InAg$_{4}$Au [P3m1, No. 156], (11$\bar{2}$0) slab, 5.9 Å thick layer by DFT-LDA → calculated VBM–CBM gap 0.00 eV